First-principles data

Ba2ScSbO6 [Fm-3m] by r2SCAN, averaged at 300 K → ⟨m_h*⟩ 2.01 m_e
ordered BiI₀.₅Br₀.₅ [C2/m, monoclinic] by r2SCAN+rVV10, averaged at 300 K → ⟨m_h*⟩ 0.43 m_e
YSnSbO6 [P312] by a calculation of effective masses (r2SCAN on HSE06's structure, without spin-orbit coupling) → ⟨m_h*⟩ 5.77 m_e, DOS effective mass of electrons m_de 0.40 m_e, electron effective mass in the lightest direction 0.38 m_e, m*_e along the heaviest axis 0.47 m_e, vertical energy gap from the conduction band edge to the next band up 3.19 eV, DOS effective mass m_d* for holes 14.27 m_e
LiMg2InS4 [P2/m] by r2SCAN, averaged at 300 K → ⟨m_h*⟩ 1.03 m_e
ordered Mg₀.₇₅Zn₀.₂₅O [Cmmm, orthorhombic] by r2SCAN, averaged at 300 K → ⟨m_h*⟩ 3.39 m_e
GaAlO3 [R-3] by a calculation of effective masses (r2SCAN on HSE06's structure, without spin-orbit coupling) → ⟨m_h*⟩ 2.23 m_e, DOS effective mass of electrons m_de 0.35 m_e, electron effective mass in the lightest direction 0.35 m_e, m*_e along the heaviest axis 0.36 m_e, vertical energy gap from the conduction band edge to the next band up 2.89 eV, DOS effective mass m_d* for holes 7.08 m_e
AlOI [Pca2₁, orthorhombic] by r2SCAN, averaged at 300 K → ⟨m_h*⟩ 0.88 m_e
Al₂HgO₄ [Fd-3m, cubic] by r2SCAN+rVV10, averaged at 300 K → ⟨m_h*⟩ 1.15 m_e
AlAgS₂ [R3m, rhombohedral] by r2SCAN+rVV10, averaged at 300 K → ⟨m_h*⟩ 0.71 m_e
Cd6PtO8 [Fm-3m] by a calculation of effective masses (r2SCAN on HSE06's structure, without spin-orbit coupling) → ⟨m_h*⟩ 1.35 m_e, DOS effective mass of electrons m_de 0.22 m_e, electron effective mass in the lightest direction 0.22 m_e, m*_e along the heaviest axis 0.22 m_e, vertical energy gap from the conduction band edge to the next band up 3.26 eV, DOS effective mass m_d* for holes 2.76 m_e
Y₂AgNaS₄ [Imma, orthorhombic] by r2SCAN, averaged at 300 K → ⟨m_h*⟩ 0.712 m_e
RbGeBr₃ [R3m, rhombohedral] by r2SCAN+rVV10, averaged at 300 K → ⟨m_h*⟩ 0.11 m_e
ordered Sn₀.₅Ge₀.₅I₂ [P2/m, monoclinic] by a calculation of effective masses (r2SCAN on HSE06+D3's structure, without spin-orbit coupling) → ⟨m_h*⟩ 0.98 m_e, DOS effective mass of electrons m_de 0.41 m_e, electron effective mass in the lightest direction 0.25 m_e, m*_e along the heaviest axis 1.42 m_e, vertical energy gap from the conduction band edge to the next band up 0.49 eV, DOS effective mass m_d* for holes 1.81 m_e
GaCr₂Lu [Fm-3m, cubic] by r2SCAN+rVV10, averaged at 300 K → ⟨m_h*⟩ 0.70 m_e
ZrCuTlSe₃ [Cmcm, orthorhombic] by r2SCAN, averaged at 300 K → ⟨m_h*⟩ 0.51 m_e
Zn₅Se₄I₂ [P-4m2, tetragonal] by r2SCAN, averaged at 300 K → ⟨m_h*⟩ 1.27 m_e
Cs₂TeSe₄ [C2/m, monoclinic] by r2SCAN+rVV10, averaged at 300 K → ⟨m_h*⟩ 0.94 m_e
LiAg3Br4 [Pm-3m] by r2SCAN+rVV10, averaged at 300 K → ⟨m_h*⟩ 0.73 m_e
orthorhombic CdCu₂GeS₄ by r2SCAN, averaged at 300 K → ⟨m_h*⟩ 1.03 m_e
Ga₂ZnSe₄ [P-42m, tetragonal] by r2SCAN+rVV10, averaged at 300 K → ⟨m_h*⟩ 0.71 m_e
CsCl-type SrO by a calculation of effective masses (r2SCAN on HSE06's structure, without spin-orbit coupling) → ⟨m_h*⟩ 0.97 m_e, DOS effective mass of electrons m_de 1.12 m_e, electron effective mass in the lightest direction 0.59 m_e, m*_e along the heaviest axis 0.59 m_e, vertical energy gap from the conduction band edge to the next band up 0.00 eV, DOS effective mass m_d* for holes 3.07 m_e [measured: SrO (Fm-3m): electron mass = 0.77 m_e (polaron, Hall mobility)]
Ge4Te3I2 [Cm] by r2SCAN+rVV10, averaged at 300 K → ⟨m_h*⟩ 0.26 m_e
ordered InSe₀.₅S₀.₅ [C2, monoclinic] by r2SCAN+rVV10, averaged at 300 K → ⟨m_h*⟩ 0.46 m_e
TlOCl [Pmmn] by r2SCAN+rVV10, averaged at 300 K → ⟨m_h*⟩ 2.12 m_e